Calculated properties

formula; symmetry; system; theory; remark; ΔBE(Mo 3d) vs. defect-free bulk [eV]; Mo 3d initial-state CLS vs. defect-free bulk [eV]; screening contribution to the Mo 3d binding-energy shift with respect to the pristine crystal [eV]
2H-MoS2; No. 194; F_S-P_S, 2H polytype, at the measured lattice, charge 0, atom: Mo with 1 F at 2.23 Å, 4 S at 2.37 to 2.40 Å and 1 P at 2.41 Å, 2.2 Å from the defect; r²SCAN ΔSCF; such values missed their lab check, which had only other elements; -0.05; -0.01; -0.04